Computed values

When Ir3Zn (space group I4/mmm) is calculated with vdW-DF, the density of electronic states g(E) within roughly 0.2 eV on either side of the Fermi level is 0.555 states/eV per atom and the mean Fermi velocity ⟨v_F⟩ is 4.665 10⁵ m/s.
When the (11-20) ordered Sn0.8Ge0.2Te surface (space group R-3m) (thickness t = 8.8 Å) is calculated with r²SCAN (remark: doubtful: it includes the strain energy of another functional's geometry), the surface energy σ is 0.21 J m-2.